| Formula | Symmetry | Theory | Result |
|---|---|---|---|
| CdNi(SO₄)₂ | P3̄m1 | r2SCAN+U | electron effective mass for density of states calculations 1.8 m_e; CB effective density of states at room temperature 6.2e+19 cm⁻³; energy distance to the next-lowest conduction band with the same spin orientation 0.06 eV; hole effective mass m_h* 2.8 m_e; effective hole mass for density of states calculations 4.5 m_e; N_v at room temperature 2.4e+20 cm⁻³ |
| Fr3H2Cl | P-3m1 | r2SCAN+rVV10 | electron effective mass for density of states calculations 0.44 m_e; CB effective density of states at room temperature 7.4e+18 cm⁻³; energy offset of the second conduction band from the first 1.19 eV; hole effective mass m_h* 1.7 m_e; effective hole mass for density of states calculations 3.3 m_e; N_v at room temperature 1.5e+20 cm⁻³ |
| C₁₂H₉ClN₂O₄S | Cc | r2SCAN+rVV10 | electron effective mass for density of states calculations 8.5 m_e; CB effective density of states at room temperature 6.3e+20 cm⁻³; energy offset of the second conduction band from the first 0.00 eV; hole effective mass m_h* 12 m_e; effective hole mass for density of states calculations 8.6 m_e; N_v at room temperature 6.3e+20 cm⁻³ |
| Tl2RuBr2Cl4 | C2/m | r2SCAN+rVV10 | electron effective mass for density of states calculations 2.4 m_e; CB effective density of states at room temperature 9.4e+19 cm⁻³; energy distance to the next-lowest conduction band with the same spin orientation 0.08 eV; hole effective mass m_h* 2.7 m_e; effective hole mass for density of states calculations 3.9 m_e; N_v at room temperature 1.9e+20 cm⁻³ |